Calculated properties

- RbUTaO6 (space group Imma, #74): r2SCAN formation energy -3.06 eV per atom
- SrLaAgSeS2 (space group Cmcm, #63): r²SCAN+rVV10 formation energy -1.84 eV per atom